{"compound": "bare amorphous InGaZnO4", "system": "surface Zn atom (bonded to 3 O, and to N of the adsorbate; 1.5 Å below the adsorbate-free surface's top heavy atom; one of 2 alike) beside intact adsorbed SiMe2(NMe2)2, coverage 0.86 per nm²", "method": "PBEsol ΔSCF on r2SCAN+rVV10 geometries", "remark": "its lab check passed, but had no case like this; one small patch, and a learned potential made the glass", "Zn 2p3/2 binding energy shift relative to the substrate peak [eV]": 0.32}
{"compound": "hydroxylated wurtzite ZnO(0001) surface with 5.6 OH per nm² in bridge sites", "system": "surface Zn atom (bonded to 3 O, and to O of the adsorbate; 1.3 Å below the adsorbate-free surface's top heavy atom) beside intact adsorbed EtOH, areal coverage of 0.92 per square nanometer", "method": "PBEsol ΔSCF on r2SCAN+rVV10 geometries", "remark": "the slab has an unscreened polarization field; the slab's own field lowers the top's lines by roughly 0.2 eV against the substrate's; at best metastable, as a reacted form is lower; a bond of the surface opens", "Zn 2p3/2 binding energy shift relative to the substrate peak [eV]": 0.40}